{"compound": "amorphous indium gallium zinc oxide with an atomic ratio of In:Ga:Zn = 5:1:6", "system": "O atom (bonded to 1 Ga and 3 Zn; 2.90 Å from the defect) at an O vacancy holding one H (charge +1; as H on metal; the missing O was bonded to 2 In and 1 Ga; nearest metals Ga at 1.8 Å, In at 2.5 Å, In at 2.5 Å, Zn at 3.2 Å and In at 3.6 Å)", "method": "HSE06 on r2SCAN geometries", "remark": "such values missed their lab check; a learned potential made the glass", "¹⁷O quadrupolar coupling constant C_Q [MHz]": 1.87}
{"compound": "amorphous indium-gallium oxide (1:2 In:Ga)", "system": "O atom (bonded to 4 Ga; 3.39 Å from the defect) at an O vacancy (charge 0; the missing O was bonded to 2 In and 1 Ga; nearest metals Ga at 1.6 Å, In at 1.7 Å, In at 2.7 Å, In at 2.9 Å and Ga at 3.4 Å)", "method": "r²SCAN", "remark": "such values missed their lab check; a learned potential made the glass", "¹⁷O quadrupolar coupling constant C_Q [MHz]": 2.26, "EFG tensor asymmetry": 0.79}